Calculated properties

DFT-r2SCAN gives an In atom (neighbours O at 2.14, 2.16, 2.20, 2.25 and 2.45 Å; H at 1.80 Å; nearest metal Ga at 3.10 Å; 1.8 Å from the defect) at an O vacancy holding one H (charge -1; as H on metal; the missing O was bonded to 2 In and 1 Zn; nearest metals In at 2.0 Å, In at 2.1 Å, Zn at 2.7 Å, Zn at 3.5 Å and In at 3.6 Å) in low-density a-InGaZnO₄ (ρ = 5.53 g/cm³) (remark: not checked against measurements; a learned potential made the glass; it may ionize in a larger cell; metals trap two of the electrons, and in HSE06 such forms are almost never as stable as charge +1; without the cell's charged background, about 0.2 eV higher per unit of positive charge; with the core hole its sign may differ) an initial-state contribution to the In 1s binding energy shift from the average over In atoms in the defect-free film of 0.35 eV and a ΔEB(In 1s, initial state) with respect to the same site in the defect-free cell of 0.55 eV. DFT-r2SCAN predicts that an In atom (bonded to 5 O; 3.78 Å from the defect) at interstitial H (charge +1; as a hydroxyl; nearest metals Zn at 2.5 Å, Zn at 2.6 Å, Zn at 2.6 Å, Zn at 2.7 Å and Zn at 2.7 Å) in amorphous In-Zn-O with In:Zn = 1:1 (remark: not checked against measurements; a learned potential made the glass; the structure isn't a minimum in HSE06; includes a lasting rearrangement of the glass; without the cell's charged background, about 0.2 eV higher per unit of positive charge; with the core hole its sign may differ) has an initial-state contribution to the In 1s binding energy shift from the average over In atoms in the defect-free film of -0.20 eV and a ΔEB(In 1s, initial state) with respect to the same site in the defect-free cell of 0.05 eV. DFT-r2SCAN gives an In atom (bonded to 5 O; 3.58 Å from the defect) at an O vacancy holding two H (charge +2; as one H on metal and a hydroxyl; the missing O was bonded to 4 In; nearest metals In at 2.1 Å, In at 2.5 Å, In at 2.8 Å, In at 2.9 Å and In at 3.5 Å) in amorphous In₂O₃ (remark: not checked against measurements; a learned potential made the glass; without the cell's charged background, about 0.2 eV higher per unit of positive charge; with the core hole its sign may differ) an initial-state contribution to the In 1s binding energy shift from the average over In atoms in the defect-free film of 0.16 eV and a ΔEB(In 1s, initial state) with respect to the same site in the defect-free cell of 0.01 eV. DFT-r2SCAN predicts that an In atom (bonded to 6 O; 3.24 Å from the defect) at an O vacancy holding two H (charge 0; as two H on metals; the missing O was bonded to 1 In, 1 Ga and 1 Zn; nearest metals Zn at 1.5 Å, Ga at 2.0 Å, In at 2.2 Å, Ga at 2.8 Å and Zn at 3.7 Å) in amorphous In-Ga-Zn-O (In:Ga:Zn = 2:1:1) (remark: not checked against measurements; a learned potential made the glass; with the core hole its sign may differ) has an initial-state contribution to the In 1s binding energy shift from the average over In atoms in the defect-free film of -0.61 eV and a ΔEB(In 1s, initial state) with respect to the same site in the defect-free cell of 0.00 eV. DFT-r2SCAN predicts that an In atom (with a share of the trapped electrons; neighbours O at 2.17, 2.18 and 2.19 Å; nearest metal In at 2.90 Å; 3.46 Å from the defect) at interstitial H (charge -1; as a hydroxyl; nearest metals Ga at 2.4 Å, In at 2.6 Å, In at 2.6 Å, Ga at 2.8 Å and In at 2.9 Å) in amorphous In-Ga oxide (In:Ga = 2:1) (remark: not checked against measurements; a learned potential made the glass; metals trap two of the electrons, and in HSE06 such forms are almost never as stable as charge +1; without the cell's charged background, about 0.2 eV higher per unit of positive charge; with the core hole its sign may differ) has an initial-state contribution to the In 1s binding energy shift from the average over In atoms in the defect-free film of 0.45 eV and a ΔEB(In 1s, initial state) with respect to the same site in the defect-free cell of -0.19 eV. DFT-r2SCAN gives an In atom (with a share of the trapped electrons; neighbours O at 2.18, 2.23, 2.23, 2.24 and 2.41 Å; nearest metal Zn at 2.85 Å; 4.45 Å from the defect) at interstitial H (charge -1; as a hydroxyl; nearest metals Zn at 2.6 Å, In at 2.6 Å, In at 2.7 Å, Ga at 2.8 Å and Ga at 3.1 Å) in amorphous In-Ga-Zn-O (In:Ga:Zn = 4:2:3) (remark: not checked against measurements; a learned potential made the glass; it may ionize in a larger cell; metals trap two of the electrons, and in HSE06 such forms are almost never as stable as charge +1; without the cell's charged background, about 0.2 eV higher per unit of positive charge; with the core hole its sign may differ) an initial-state contribution to the In 1s binding energy shift from the average over In atoms in the defect-free film of -0.10 eV and a ΔEB(In 1s, initial state) with respect to the same site in the defect-free cell of -0.29 eV. DFT-r2SCAN predicts that an In atom (bonded to 5 O; to 4 O without the defect; 3.76 Å from the defect) at interstitial H (charge -1; as H on metal; nearest metals Ga at 1.6 Å, In at 2.2 Å, Zn at 3.2 Å, Zn at 3.3 Å and Zn at 3.3 Å) in amorphous In-Ga-Zn-O (In:Ga:Zn = 3:1:2) (remark: not checked against measurements; a learned potential made the glass; usually not the lowest form at this charge; without the cell's charged background, about 0.2 eV higher per unit of positive charge; with the core hole its sign may differ) has an initial-state contribution to the In 1s binding energy shift from the average over In atoms in the defect-free film of 0.01 eV and a ΔEB(In 1s, initial state) with respect to the same site in the defect-free cell of -0.05 eV.